Within r2SCAN, zinc manganese titanium oxide (ZnMn2TiO6) in #146 (ε_biax = +0.75% in the (0001) plane) is found to have an average volume per atom of 10.2 A^3/atom.